Mg2Ir3PtGe4 (space group P-4m2) by r2SCAN -> unscreened plasma energy of free electrons 4.06 eV, least unscreened plasma energy over polarisations 2.95 eV, lowest plasmon 18.73 eV, plasmonic quality −ε1/ε2 at 633 nm 0.01, sunlight absorbed by an opaque piece 41 %, daylight through a 10 nm film 23 %
hexagonal LaSc2Cu6 (space group P6/mmm, No. 191) by r2SCAN -> unscreened plasma energy of free electrons 4.60 eV, least unscreened plasma energy over polarisations 4.22 eV, lowest plasmon 12.11 eV, plasmonic quality −ε1/ε2 at 633 nm 1.1, sunlight absorbed by an opaque piece 33 %, daylight through a 10 nm film 44 %
orthorhombic Ta6RhIr5 (space group Immm, No. 71) by r2SCAN -> unscreened plasma energy of free electrons 6.82 eV, least unscreened plasma energy over polarisations 6.14 eV, lowest plasmon 14.66 eV, sunlight absorbed by an opaque piece 38 %, daylight through a 10 nm film 19 %, width of hyperbolic range 0.00 eV
monoclinic Nb3NiSi3 (space group C2/m, No. 12) by r2SCAN -> unscreened plasma energy of free electrons 2.84 eV, least unscreened plasma energy over polarisations 2.48 eV, lowest plasmon 20.31 eV, sunlight absorbed by an opaque piece 45 %, daylight through a 10 nm film 24 %, width of hyperbolic range 0.00 eV